* inverse spinel Mg2SnO4 [Imma]: PBEsol+D3 (remark: doubtful: it includes the strain energy of another functional's geometry) energy relative to the Fd-3m structure -27.67 meV/atom
* MgAl2O4 [Imma]: SCAN (remark: doubtful: it includes the strain energy of another functional's geometry) energy relative to the Fd-3m structure 37.26 meV/atom
* trigonal Ti2C [R-3m]: HSEsol (remark: doubtful: it includes the strain energy of another functional's geometry) energy relative to the Fd-3m structure 21.02 meV/atom